{"compound": "EuSnO2Cl2", "space_group": "P4mm", "method": "DFT-r2SCAN", "remark": "doubtful", "density of states within about 0.2 eV of the Fermi level [states/eV per atom]": 0.596, "spin polarisation near the Fermi level [%]": 58.69}
{"compound": "Hf2TiS3Se3", "system": "sheet, +3% biaxial strain in its plane", "method": "rev-vdW-DF2", "energy relative to the unstrained cell [meV/atom]": 18.73, "mean in-plane stress, positive in tension [N/m]": 2.476}
{"compound": "Mg2TiSiO6", "space_group": "R3", "system": "-1.6% biaxial strain parallel to (10-10)", "method": "PET-MAD-S 1.6 (machine-learned potential)", "energy relative to the unstrained cell [meV/atom]": 5.447, "mean in-plane stress, positive in tension [GPa]": -5.984}
{"compound": "ordered Zr0.5Ti0.5O2", "space_group": "Pc", "system": "-3.6% equibiaxial strain in (010), other strain components zero", "method": "DFT-PBEsol", "remark": "doubtful", "hole mass (harmonic mean over directions) [m_e]": 1.971}
{"compound": "alpha-quartz SiO2", "system": "+1% biaxial strain parallel to (0001)", "method": "PBE+D4", "remark": "doubtful: the differences between the cells may be largely numerical noise or rounding", "electron effective mass [m_e]": 0.50, "experiment": "SiO2 (amorphous): electron mass = 0.5 m_e (film, tunnelling effective mass, thermally grown thin oxide, Fowler-Nordheim tunnelling)"}
{"compound": "MgCuO2", "space_group": "P-6m2", "method": "MACE-MPA-0 (machine-learned potential)", "remark": "doubtful: the cell is unstable against strain in DFT", "elastic constant C11 [GPa]": 143.2, "elastic constant C12 [GPa]": 153.4, "elastic constant C13 [GPa]": 105.0, "elastic constant C33 [GPa]": 260.3, "elastic constant C44 [GPa]": 68.75}
{"compound": "ordered In0.875Ga0.125As0.125Sb0.875", "space_group": "R3m", "method": "PET-OMat-S (machine-learned potential)", "remark": "without LO-TO splitting", "highest zone-center phonon [cm-1]": 194}
{"compound": "Zn3SSeTe", "space_group": "Cm", "system": "-0.8% uniaxial strain along [010]", "method": "revPBE+D3(BJ)", "volume [Å³/atom]": 23.5}
{"compound": "CaCdCl4", "system": "2D sheet", "method": "DFT-PBE", "electron affinity [eV]": 4.00}
{"compound": "ordered Sn0.2Ge0.8Se0.2Te0.8", "space_group": "Cm", "system": "-3% equibiaxial strain in (100), other strain components zero", "method": "r²SCAN+rVV10", "remark": "doubtful", "computed band gap [eV]": 0.27}
{"compound": "ordered Sn0.3Ge0.3Si0.4", "space_group": "Imm2", "system": "+3.6% biaxial strain parallel to (100)", "method": "GFN1-xTB (tight binding)", "energy relative to the unstrained cell [meV/atom]": 22.11, "mean in-plane stress, positive in tension [GPa]": 3.524}
{"compound": "GePb4C5", "space_group": "R3m", "method": "r²SCAN+rVV10", "remark": "doubtful: it includes the strain energy of another functional's geometry", "formation energy [eV/atom]": 1.29}